Calculated properties

[B2GP-PLYP-D3(BJ)//ωB97X-D3(BJ)] gas-phase dissociative ionization e⁻ + SiH2(OMe2) → SiH2⁺ + Me2O + 2 e⁻ (remark: not checked against measurements): reaction threshold energy from thermochemistry at 0 K = 9.74 eV